Compound, Space group, Theory, Atomic volume [Å^3/atom]
Fe2CoNi, "P4mm, No. 99", MEAM (force field), 11.6